1. LaCa$_{2}$SbO$_{6}$ in P2$_{1}$/c, (001)-oriented surface, 16.5 Å slab: PBEsol (remark: doubtful: the cells may differ in a second way, such as a distortion that only some of them made, so their differences needn't come from the stated change) electron affinity 1.40 eV
2. MoNi4 in I4/m: LDA (remark: doubtful: it includes the strain energy of another functional's geometry) formation energy -0.12 eV per atom
3. V$_{10}$Ge$_{7}$ in P$\bar{3}$1m: HSEsol density of states within about 0.4 eV of the Fermi level 0.490 states/eV per atom
4. CoC$_{4}$N$_{2}$H$_{4}$Cl$_{2}$ in Cmmm, ultrathin sheet, 1L nanosheet: HSE06 largest spin moment on one atom 2.666 μB
5. Al$_{5}$Fe$_{2}$Ti in I4/mmm: r2SCAN lattice constant a 3.843 Å, lattice constant c 15.27 Å
6. Hf$_{3}$Se$_{4}$Te$_{2}$ in C2/m, ultrathin sheet, 1L nanosheet: TM (remark: doubtful: it includes the strain energy of another functional's geometry) formation energy -1.15 eV per atom
7. MgZnO2 in P-4m2: rigid-ion Morse (force field) volume 11.9 Å³ per atom
8. CuBaGe$_{3}$ in I4mm, (100)-oriented surface, 4.5 Å slab: r2SCAN+SOC work function 3.63 eV
9. LaRh6In5 in Cmmm, (010) surface, 13.6 Å film: r2SCAN work function 4.57 eV
10. InCuSc in P31m, V$_{\mathrm{Cu}}^{×}$ (next to 6 In and 3 Sc), periodic cell with 27 atoms: HSE06 density of states within about 0.4 eV of the Fermi level 0.384 states/eV per atom
11. Ga$_{3}$U in Pm$\bar{3}$m: r2SCAN density of states within about 0.4 eV of the Fermi level 0.466 states/eV per atom, largest spin moment on one atom 2.334 μB [measured: ordered moment = 0.95 μB (Cu3Au type, for U, 27 K, neutron diffraction)]
12. Al$_{5}$TaTi$_{4}$ in P4/mmm: r2SCAN density of states within about 0.2 eV of the Fermi level 0.721 states/eV per atom
13. ScHf3Te8 in C2/m, sheet, 1 layer: LDA (remark: doubtful: it includes the strain energy of another functional's geometry) formation energy -0.74 eV per atom
14. HPb2PF10 in P-1, Sb substituting for Pb, 1 in 4: HSE06 calculated widest gap near the Fermi level 3.789 eV, calculated gap between filled and empty levels 2.397 eV, net spin moment of the cell 1 μB
15. HfNAt in Pmmn, ultrathin sheet, 1L nanosheet: SCAN+rVV10 mean electron effective mass 0.26 electron masses
16. Al$_{3}$Ni$_{4}$Hf in R$\bar{3}$m, Zn$_{\mathrm{Al}}$ (8-fold site), 1 out of 12: PBEsol density of states within about 0.4 eV of the Fermi level 0.526 states/eV per atom
17. AlCuSeTe in Cc, (010)-oriented surface, 8.2 Å slab: HSE06 mean distance to the nearest neighbour 2.439 Å, distance between the film's outermost nuclei 7.021 Å, shortest distance between two atoms 2.389 Å
18. CrTa$_{8}$ in I4/mmm, V$_{\mathrm{Ta}}^{×}$ (14-fold site), periodic cell with 27 atoms: PBEsol density of states within about 0.4 eV of the Fermi level 1.253 states/eV per atom
19. BaLiP in P6$_{3}$/mmc, (11$\bar{2}$0)-oriented surface, 11.2 Å slab: PBEsol electron affinity 2.33 eV
20. Mg$_{3}$Ca in P6$_{3}$/mmc, (10$\bar{1}$1)-oriented surface, 15.7 Å slab: r2SCAN density of states within about 0.2 eV of the Fermi level 0.608 states/eV per atom
21. Al2PAs in P3m1, neutral P vacancy (site 2 of 4), 64-atom cell: HSE06 calculated gap between filled and empty levels 0.000 eV
22. Pd$_{4}$RhTi$_{5}$ in P4/mmm, Sc$_{\mathrm{Ti}}$ (site 1 of 3), 1 out of 20: PBEsol density of states within about 0.4 eV of the Fermi level 1.159 states/eV per atom
23. KAsF$_{6}$ in C2/m, (010)-oriented surface, 11.5 Å slab: r2SCAN electron affinity 3.31 eV
24. Sr2TaNO3 in Cmcm: HSE06 calculated widest gap near the Fermi level 2.011 eV, calculated gap between filled and empty levels 2.011 eV
25. ZnPtBa in P$\bar{6}$m2: MS1 density of states within about 0.2 eV of the Fermi level 0.352 states/eV per atom, mean Fermi velocity 5.671 10⁵ m/s
26. AlAg$_{4}$Au$_{5}$ in P4/mmm: EAM (force field) (remark: doubtful: it relaxed to a cell whose proportions differ from the given one's by over 8%) bulk modulus 132 GPa
27. Ni$_{4}$CaBaGe$_{2}$ in P$\bar{6}$m2, Pt$_{\mathrm{Ni}}$ (6-fold site), 1 out of 16: r2SCAN+rVV10 density of states within about 0.4 eV of the Fermi level 0.586 states/eV per atom
28. In$_{3}$Mg$_{4}$ in P6$_{3}$/m: r2SCAN+SOC density of states within about 0.4 eV of the Fermi level 0.393 states/eV per atom
29. AgAu$_{3}$ in P6$_{3}$/mmc, (0001)-oriented surface, 7.2 Å slab: MS0 (remark: doubtful) work function 5.23 eV
30. PdSe, thin (11$\bar{2}$0)-oriented layer, ca. 11 Å thick: PBEsol density of states within about 0.2 eV of the Fermi level 0.474 states/eV per atom
31. W2PtPd3 in Pmm2: EAM (force field) volume 16.1 Å³ per atom
32. Ba4Ru3O10 in Cmce, P substituting for O (site 1 of 4), 1 in 20: r2SCAN+D3(BJ) (remark: doubtful: it includes the strain energy of another functional's geometry) substitution energy 4.49 eV